DFT results

m-ZrO2, (C_O + Nb_Zr) complex, charge 0, spin 1/2, on the O site with 4 Zr at a mean 2.21 Å, about C1 symmetry, nucleus: Zr with 6 O at 2.04 to 2.29 Å and 1 C at 2.38 Å, 2.38 Å from the atom with the most spin | r2SCAN on HSE06 geometries (remark: hardly checked against measurements for such a metal; this charge is never the stable one; the isotropic part lacks core polarization; in a test radical the isotropic part was over 25% off the all-electron value) | b(⁹¹Zr) (axial hf coupling, A∥ = a + 2b): -13.0 MHz
ordered Hf0.5Zr0.5O2 (Pc), (Ta_Hf + Y_Zr) complex, polar orthorhombic phase, Hf and Zr in alternate (001) planes, charge -1, spin 1/2, about C1 symmetry, nucleus: Zr with 7 O at 2.05 to 2.25 Å, 3.46 Å from the atom with the most spin | DD-PBE0 on HSE06 geometries (remark: hardly checked against measurements for such a metal; the isotropic part lacks core polarization) | b(⁹¹Zr) (axial hf coupling, A∥ = a + 2b): -0.43 MHz